Within HSE06, Pt on Zr's site in monoclinic ZrO2 (P21/c) (charge +2, spin 1, about C1 symmetry, nucleus: Zr with 7 O at 2.06 to 2.26 Å, 4.33 Å from the atom with the most spin) (remark: hardly checked against measurements for such a metal; a lower, rearranged state exists; the isotropic part lacks core polarization) is found to have a b(⁹¹Zr) (axial hf coupling, A∥ = a + 2b) of -1.18 MHz.